r2SCAN meta-GGA gives C-site Si (SiC) in Co3GaC in #221 (1 out of 7) a lattice parameter a of 3.734 Å, an average bond length at the dopant site (6 nearest neighbors) of 2.212 Å and a ΔV_atom/V_atom of 3.106 %. r2SCAN meta-GGA gives Ge-site Fe (FeGe) in CaIrO3-type MgGeO3 (16.7% Fe-doped) a calculated HOMO-LUMO energy gap ΔEHL of 0.034 eV. HSE06 hybrid DFT gives a neutral Cs-on-K antisite in CsKCd2P2 in P-3m1 (24-atom cell, from the pure elements) (remark: doubtful: it includes the strain energy of another functional's geometry) a formation energy of 0.36 eV. HSE06 hybrid DFT predicts that Yb2RuH6 in Fm-3m (remark: 4f levels left out) has a calculated maximum gap around the Fermi energy of 4.030 eV and a calculated HOMO-LUMO energy gap ΔEHL of 4.030 eV. r2SCAN+SOC predicts that a neutral Ag self-interstitial (Ag_i) in Ag5Cu in #123 (supercell of 24 atoms) has an electronic DOS in a window of about ±0.4 eV centered on the Fermi energy of 0.249 states/eV per atom. SevenNet-l3i5 (machine-learned potential) gives In3Ga4PAs6 in Cm a heat of formation of -0.30 eV/atom. HSE06 hybrid DFT predicts that Cs2CdGeTe4 in #121 has a calculated lowest direct bandgap of 1.993 eV and a directionally averaged hole effective mass (harmonic mean) of 0.572 m_0. HSE06 hybrid DFT predicts that La substituting for Ba in BaPdNiO4 in Imma (1 in 4) (remark: doubtful: the moment doesn't fit the electron count, so bands are partly filled on this k-mesh) has a calculated maximum gap around the Fermi energy of 0.235 eV, a calculated HOMO-LUMO energy gap ΔEHL of 0.000 eV, a net magnetic moment of the simulation cell (spin only) of 8 μ_B and a largest local magnetic moment (spin contribution) of 1.699 μ_B. DFT (PBEsol) predicts that Cu-site Ni (NiCu) in CuAl2O4 in #70 (1 out of 4) has a lattice parameter a of 8.067 Å, a cell length b of 8.067 Å, a c lattice constant of 8.097 Å, an average bond length at the dopant site (4 nearest neighbors) of 1.911 Å and a ΔV_atom/V_atom of -0.092 %. HSE06 hybrid DFT gives ordered In0.25Al0.75P0.75As0.25 in #25 a calculated maximum gap around the Fermi energy of 2.057 eV and a calculated HOMO-LUMO energy gap ΔEHL of 2.057 eV. r2SCAN meta-GGA predicts that a neutral O vacancy (4-fold site) in BaFeS2O8 in P-3 (36-atom cell, from the pure elements) has a formation energy of 2.89 eV. r2SCAN meta-GGA predicts that Pd6InBi2 in #189 has an electronic DOS in a window of about ±0.2 eV centered on the Fermi energy of 0.188 states/eV per atom.